Calculated properties

## amorphous indium gallium oxide with an atomic In:Ga ratio of 1:2, Ga atom (bonded to 5 O; to 4 O without the defect; 3.82 Å from the defect) at interstitial H (charge +1; as a hydroxyl; nearest metals Ga at 2.5 Å, Ga at 2.6 Å, Ga at 2.8 Å, Ga at 2.9 Å and In at 3.1 Å)
LAK on r²SCAN geometries results
remark: such values missed their lab check; a learned potential made the glass; includes a lasting rearrangement of the glass
quadrupole coupling C_Q of ⁷¹Ga: -29.7 MHz

## Pt(111) (clean surface), ordered monolayer of the phosphonic acid C4H11O3P (R-PO(OH)2 → RPO3H* + ½ H2, R = butyl)
rev-vdW-DF2 results
remark: this kind of calculation missed its lab check; at one density or more, includes a rearrangement of the surface
packing density with the lowest energy per molecule (out of 3.75, 4.28 and 5): 3.75 molecules/nm²

## β-Si3N4(0001) with 6.0 NH2 and 6.0 NH per nm², band of the N-H stretch of weakly hydrogen-bonded NH2 bonded to Si (one mode per cell) at the reacting site before the step N-HfCl2(NH2)* + NH3 → N-HfCl(NH2)2* + HCl (earlier: HfCl4 binds at N-H and loses Cl as HCl, then NH3 replaces the grafted group's Cl with NH2, releasing HCl), 1.5 nm² cell
GGA-PBEsol results
remark: not checked against measurements; rough, from few k-points
infrared intensity (per cell, summed over both in-plane directions): 880 km/mol

## baddeleyite-type hafnium(IV) oxide, V_Hf-W_Hf associate, charge -1, spin 1/2, about C1 symmetry, nucleus: O with 4 Hf at 2.12 to 2.25 Å, 2.74 Å from the atom with the most spin
HSE results
remark: this charge is never the stable one
net p spin on the atom (in its PAW sphere): 0.014 electrons

## H₃PO₄-assisted hydrolysis of the Si–O bond in Si(CH₃)₃-OH (a low-k organosilicate cluster model) in aqueous solution, 3 added explicit waters, c(etchant) = 1 mol/L, along the associative path
r²SCAN-D4/SMD//B3LYP-D4 results
remark: this method missed its lab check; the change with temperature is unreliable
log10 of the Eyring rate per bond in s⁻¹ (80 °C, 1 mol/L of etchant): -0.3
log10 of the Eyring rate per bond in s⁻¹ (160 °C, 1 mol/L of etchant): 0.4

## the reaction Mo(CH2CHCH2)Cp(CO)2* → Mo(CH2CHCH2)(CO)2* + (Cp)* on Mo(110) precovered with 1.1 (Cp) per nm², 1.75 nm² cell
harmonic transition-state theory on rev-vdW-DF2 results
remark: this method missed its lab check on clean surfaces' barriers; the saddle has no imaginary mode on a rigid slab; a lower path may have been missed; DFT didn't follow the whole path; may be too fast, as any rise to the separated fragments isn't counted
log10 of the reaction probability per collision from the gas (300 °C, if the layer doesn't block it): 0.0

## reaction Ir(MeCp)(cod)* → Ir(cyclo[CCH2CH2CHCHCH2CH2CH])(MeCp)* + H* on Ir(211) precovered with 7.7 NH per nm², 1.82 nm² cell, cod: 1,5-cyclooctadiene
harmonic transition-state theory on rev-vdW-DF2 results
remark: this method missed its lab check on clean surfaces' barriers; any barrier to entering the layer is left out; DFT didn't follow the whole path; may be too fast, as any rise to the separated fragments isn't counted
log10 of the reaction probability per collision from the gas (300 °C, if the layer doesn't block it): -6.8

## an O vacancy with added N near the interface of SiO2 on Si(001) (model 2), 0.8 Å into the Si from interface 1
HISS results
remark: one site in one model; one charge is only metastable; includes a wider rearrangement of the stack; its depth differs with its charge; the same calculation in HSE06 missed its lab check
transition level above valence band of Si (0/-1): 1.51 eV

## adsorbate-free Al (111) facet, O atom (bonded to 3 Al of the surface) of reacted N2O (split into N2 (with no bond to the surface) and O (on Al)), surface coverage 0.91 nm⁻²
r²SCAN ΔSCF on r²SCAN+rVV10 geometries results
remark: its lab check passed, but had no case like this; other products may be lower
core-level O 1s binding energy (from the Fermi level, calibrated to one measured line): 530.91 eV

## MoS2, recoiling Mo atom, 2H polytype, bonded to 6 S, 150-atom cell at 0 K, at r2SCAN+rVV10's lattice, kicked about 3° off [-1010], 38° from pointing at a bonded neighbour, on a line that passes 1.5 Å from the S atom 1.9 Å ahead, one trajectory after a recoil of 42.8 eV
r²SCAN molecular dynamics results
distance of the struck atom from its site (at 765.1 fs): 3.06 Å
distance of the struck atom from its site (at 1147.15 fs): 3.38 Å

## the product complex of the gas-phase ligand exchange Ti(N(CH3)2)4 + AlI3 → Ti(N(CH3)2)3I + Al(N(CH3)2)I2, singlet
ωB97M-V//ωB97X-D3(BJ) results
remark: not checked against measurements
enthalpy at 298 K relative to the separated reactants: -222.2 kJ/mol

## reaction Ni(iPr-amd)2* → Ni(iPr-amd)* + iPr-amd* on Al-terminated Ni2Al3(10-11), iPr-amd: N,N'-diisopropylacetamidinate
harmonic transition-state theory on optB88-vdW//rev-vdW-DF2 results
remark: the same calculation in rev-vdW-DF2 missed its lab check on barriers
log10 of the forward rate constant in s⁻¹ (200 °C): 7.6
log10 of the forward rate constant in s⁻¹ (300 °C): 8.7
log10 of the forward rate constant in s⁻¹ (400 °C): 9.4
log10 of the backward rate constant in s⁻¹ (300 °C, per site at unit coverages): -4.1
log10 of the reaction probability per collision from the gas (300 °C): 0.0

## bare monoclinic-phase ZrO₂ (-111) substrate, surface Zr atom (bonded to 5 O, and to O of the adsorbate; 1.0 Å below the adsorbate-free surface's top heavy atom) beside reacted tBuOH (split into C4H9O (on Zr) and H (on O)), surface coverage 0.75 nm⁻²
r²SCAN+rVV10 results
remark: other products may be lower
shortest bond length Zr-O: 2.05 Å
longest bond length Zr-O: 2.24 Å
bond length Zr-O (to the adsorbate): 2.00 Å

## bare InAs(110) surface, band of the symmetric C-H stretch of CH3 bonded to N (one mode per cell) at the reacting site after the step SiMe3(NMe2) → SiMe3* + NMe2*, 1.6 nm² supercell
GGA-PBEsol results
remark: the product may have lower forms
mean length of the stretching bonds: 1.117 Å

## amorphous gallium zinc oxide with an atomic Ga:Zn ratio of 1:2, Zn atom (bonded to 4 O at 1.91 to 2.13 Å), pristine, quenched model 7
HSE06 on r²SCAN geometries results
remark: such values missed their lab check; a learned potential made the glass
quadrupole coupling C_Q of ⁶⁷Zn: 18.4 MHz

## θ-CuAl₂(001) (Al-terminated)/α-quartz SiO₂(0001) (O-terminated) CSL interface with Ru in place of Al, interfacial solute density of one atom per 1.08 nm², 3:5 surface cells in coincidence at 15°, SiO₂ side strained by 3.5% and -0.4%
r²SCAN results
remark: this method missed its lab check; an idealized interface, with no sites tried inside the SiO2; the partner has distorted; a lower, rearranged form isn't counted; may depend strongly on the coverage; the conductor would break within itself first; the fracture surfaces are metastable; the bare oxygen-rich face may have a lower form
Rice-Wang change in the work of separation per solute atom (negative if embrittling) (solute on the CuAl2 fracture surface): 0.37 eV
change in the work of separation per area (solute on the CuAl2 fracture surface): 0.05 J/m²